First-principles data

Boltzmann equation in PET-MAD, on a structure that the potential relaxed and DFT didn't run on LaN in Fm-3m, temperature: 300 finished: MLIP-BTE ⟨κ_lat⟩ at 300 K = 8.11 W/m·K, lattice thermal conductivity along the most conductive direction at 300 K from the Boltzmann transport equation with a machine-learned potential = 8.11 W/m·K, Boltzmann-transport lattice thermal conductivity κl along the poorest-conducting direction at 300 K from a machine-learned force field = 8.11 W/m·K, κL anisotropy (max/min) at 300 K from the phonon BTE with an ML potential = 1.00, direction-averaged LTC in the isotopically pure limit at 300 K (MLP-based phonon BTE) = 8.11 W/m·K, mean ratio of phonon linewidth to phonon frequency at 300 K from the Boltzmann equation with MLIP force constants = 3.90 %
Boltzmann equation in PET-MAD, on a structure that the potential relaxed and DFT didn't run on YNb3O6 in P6_322, temperature: 300 finished: MLIP-BTE ⟨κ_lat⟩ at 300 K = 22.71 W/m·K, lattice thermal conductivity along the most conductive direction at 300 K from the Boltzmann transport equation with a machine-learned potential = 27.44 W/m·K, Boltzmann-transport lattice thermal conductivity κl along the poorest-conducting direction at 300 K from a machine-learned force field = 13.25 W/m·K, κL anisotropy (max/min) at 300 K from the phonon BTE with an ML potential = 2.07, direction-averaged LTC in the isotopically pure limit at 300 K (MLP-based phonon BTE) = 22.73 W/m·K, mean ratio of phonon linewidth to phonon frequency at 300 K from the Boltzmann equation with MLIP force constants = 0.50 %
Boltzmann equation in PET-MAD, on a structure that the potential relaxed and DFT didn't run on Be2B2O5 in C2, temperature: 300 finished: MLIP-BTE ⟨κ_lat⟩ at 300 K = 55.27 W/m·K, lattice thermal conductivity along the most conductive direction at 300 K from the Boltzmann transport equation with a machine-learned potential = 73.65 W/m·K, Boltzmann-transport lattice thermal conductivity κl along the poorest-conducting direction at 300 K from a machine-learned force field = 41.23 W/m·K, κL anisotropy (max/min) at 300 K from the phonon BTE with an ML potential = 1.79, direction-averaged LTC in the isotopically pure limit at 300 K (MLP-based phonon BTE) = 55.99 W/m·K, mean ratio of phonon linewidth to phonon frequency at 300 K from the Boltzmann equation with MLIP force constants = 0.47 %
Boltzmann equation in PET-MAD, on a structure that the potential relaxed and DFT didn't run on LiBeAlV2O8 in P3, temperature: 300 finished: MLIP-BTE ⟨κ_lat⟩ at 300 K = 9.26 W/m·K, lattice thermal conductivity along the most conductive direction at 300 K from the Boltzmann transport equation with a machine-learned potential = 9.80 W/m·K, Boltzmann-transport lattice thermal conductivity κl along the poorest-conducting direction at 300 K from a machine-learned force field = 8.18 W/m·K, κL anisotropy (max/min) at 300 K from the phonon BTE with an ML potential = 1.20, direction-averaged LTC in the isotopically pure limit at 300 K (MLP-based phonon BTE) = 9.27 W/m·K, mean ratio of phonon linewidth to phonon frequency at 300 K from the Boltzmann equation with MLIP force constants = 1.62 %
Boltzmann equation in PET-OMat, on a structure that the potential relaxed and DFT didn't run on Ni2AsO4F in P2_1/c, temperature: 300 finished: MLIP-BTE ⟨κ_lat⟩ at 300 K = 3.12 W/m·K, lattice thermal conductivity along the most conductive direction at 300 K from the Boltzmann transport equation with a machine-learned potential = 3.41 W/m·K, Boltzmann-transport lattice thermal conductivity κl along the poorest-conducting direction at 300 K from a machine-learned force field = 2.75 W/m·K, κL anisotropy (max/min) at 300 K from the phonon BTE with an ML potential = 1.24, direction-averaged LTC in the isotopically pure limit at 300 K (MLP-based phonon BTE) = 3.13 W/m·K, mean ratio of phonon linewidth to phonon frequency at 300 K from the Boltzmann equation with MLIP force constants = 2.45 %
Boltzmann equation in PET-OMat, on a structure that the potential relaxed and DFT didn't run on BaVB2O6 in R-3, temperature: 300, grain: 50 finished: MLIP-BTE ⟨κ_lat⟩ at 300 K = 2.49 W/m·K, lattice thermal conductivity along the most conductive direction at 300 K from the Boltzmann transport equation with a machine-learned potential = 2.94 W/m·K, Boltzmann-transport lattice thermal conductivity κl along the poorest-conducting direction at 300 K from a machine-learned force field = 1.60 W/m·K, κL anisotropy (max/min) at 300 K from the phonon BTE with an ML potential = 1.83, direction-averaged LTC in the isotopically pure limit at 300 K (MLP-based phonon BTE) = 2.51 W/m·K, mean ratio of phonon linewidth to phonon frequency at 300 K from the Boltzmann equation with MLIP force constants = 4.49 %
Boltzmann equation in PET-OMat, on a structure that the potential relaxed and DFT didn't run on MgFeF5 in Amm2, temperature: 300 finished: MLIP-BTE ⟨κ_lat⟩ at 300 K = 3.18 W/m·K, lattice thermal conductivity along the most conductive direction at 300 K from the Boltzmann transport equation with a machine-learned potential = 5.62 W/m·K, Boltzmann-transport lattice thermal conductivity κl along the poorest-conducting direction at 300 K from a machine-learned force field = 1.37 W/m·K, κL anisotropy (max/min) at 300 K from the phonon BTE with an ML potential = 4.09, direction-averaged LTC in the isotopically pure limit at 300 K (MLP-based phonon BTE) = 3.18 W/m·K, mean ratio of phonon linewidth to phonon frequency at 300 K from the Boltzmann equation with MLIP force constants = 7.79 %
Boltzmann equation in PET-MAD, on a structure that the potential relaxed and DFT didn't run on lanthanum pyrosilicate (La2Si2O7) in P2_1/c, temperature: 300 finished: MLIP-BTE ⟨κ_lat⟩ at 300 K = 1.13 W/m·K, lattice thermal conductivity along the most conductive direction at 300 K from the Boltzmann transport equation with a machine-learned potential = 1.41 W/m·K, Boltzmann-transport lattice thermal conductivity κl along the poorest-conducting direction at 300 K from a machine-learned force field = 0.93 W/m·K, κL anisotropy (max/min) at 300 K from the phonon BTE with an ML potential = 1.52, direction-averaged LTC in the isotopically pure limit at 300 K (MLP-based phonon BTE) = 1.14 W/m·K, mean ratio of phonon linewidth to phonon frequency at 300 K from the Boltzmann equation with MLIP force constants = 4.08 %
Boltzmann equation in PET-MAD, on a structure that the potential relaxed and DFT didn't run on Mg2ZnO3 in P-3m1, temperature: 300, grain: 20 finished: MLIP-BTE ⟨κ_lat⟩ at 300 K = 11.71 W/m·K, lattice thermal conductivity along the most conductive direction at 300 K from the Boltzmann transport equation with a machine-learned potential = 13.22 W/m·K, Boltzmann-transport lattice thermal conductivity κl along the poorest-conducting direction at 300 K from a machine-learned force field = 8.69 W/m·K, κL anisotropy (max/min) at 300 K from the phonon BTE with an ML potential = 1.52, direction-averaged LTC in the isotopically pure limit at 300 K (MLP-based phonon BTE) = 12.11 W/m·K, mean ratio of phonon linewidth to phonon frequency at 300 K from the Boltzmann equation with MLIP force constants = 2.04 %
Boltzmann equation in PET-MAD, on a structure that the potential relaxed and DFT didn't run on LiMg4BN4 in P4/mmm, temperature: 300, grain: 20 finished: MLIP-BTE ⟨κ_lat⟩ at 300 K = 29.78 W/m·K, lattice thermal conductivity along the most conductive direction at 300 K from the Boltzmann transport equation with a machine-learned potential = 34.52 W/m·K, Boltzmann-transport lattice thermal conductivity κl along the poorest-conducting direction at 300 K from a machine-learned force field = 20.28 W/m·K, κL anisotropy (max/min) at 300 K from the phonon BTE with an ML potential = 1.70, direction-averaged LTC in the isotopically pure limit at 300 K (MLP-based phonon BTE) = 31.14 W/m·K, mean ratio of phonon linewidth to phonon frequency at 300 K from the Boltzmann equation with MLIP force constants = 1.03 %
Boltzmann equation in PET-MAD, on a structure that the potential relaxed and DFT didn't run on NaAlGe2O6 in P-31m, temperature: 300 finished: MLIP-BTE ⟨κ_lat⟩ at 300 K = 6.84 W/m·K, lattice thermal conductivity along the most conductive direction at 300 K from the Boltzmann transport equation with a machine-learned potential = 9.40 W/m·K, Boltzmann-transport lattice thermal conductivity κl along the poorest-conducting direction at 300 K from a machine-learned force field = 1.73 W/m·K, κL anisotropy (max/min) at 300 K from the phonon BTE with an ML potential = 5.43, direction-averaged LTC in the isotopically pure limit at 300 K (MLP-based phonon BTE) = 6.98 W/m·K, mean ratio of phonon linewidth to phonon frequency at 300 K from the Boltzmann equation with MLIP force constants = 3.60 %
Boltzmann equation in PET-MAD, on a structure that the potential relaxed and DFT didn't run on Sr2AuAs in Fm-3m, temperature: 300 finished: MLIP-BTE ⟨κ_lat⟩ at 300 K = 1.13 W/m·K, lattice thermal conductivity along the most conductive direction at 300 K from the Boltzmann transport equation with a machine-learned potential = 1.13 W/m·K, Boltzmann-transport lattice thermal conductivity κl along the poorest-conducting direction at 300 K from a machine-learned force field = 1.13 W/m·K, κL anisotropy (max/min) at 300 K from the phonon BTE with an ML potential = 1.00, direction-averaged LTC in the isotopically pure limit at 300 K (MLP-based phonon BTE) = 1.13 W/m·K, mean ratio of phonon linewidth to phonon frequency at 300 K from the Boltzmann equation with MLIP force constants = 5.69 %